Simulation summary

crystal, symmetry, system, theory, remark, result
hexagonal YH3O3 (0001), "P63/m, #176", 8.7 Å thick film, r²SCAN, -, ionization potential (IP) 5.63 eV
Li4Tl2Al2Se3S5, P1, -, r²SCAN, doubtful, hole conductivity effective mass (directional harmonic mean) 0.598 m_0